First-principles data

At the r2SCAN meta-GGA level, ZrAl2Ge (space group #139) shows an Al–Al nearest-neighbor distance of 2.75 Å and a shortest Zr–Ge distance of 2.75 Å.